First-principles data

formula	case	method	remark	vertical electron affinity [eV]
gaseous Co(NO)	name: nitrosylcobalt	r²SCAN-D4//ωB97X-D3(BJ)	not checked against measurements; a ground state's spin is unsure; lacks the spin-orbit correction	1.31
gaseous WCp	name: (cyclopentadienyl)tungsten	B2GP-PLYP-D3(BJ)//ωB97X-D3(BJ)	not checked against measurements; a ground state's spin is unsure; a structure keeps a stray imaginary mode; this method's vertical and adiabatic electronic energies are in an impossible order, so at least one is poor	0.79
gaseous Co(O)H2	name: dihydridooxocobalt	B2GP-PLYP-D3(BJ)//ωB97X-D3(BJ)	not checked against measurements; the double hybrid and the other functionals disagree; spin-contaminated; a species has a lower, rearranged form; this method's vertical and adiabatic electronic energies are in an impossible order, so at least one is poor; the neutral has a lower form	3.32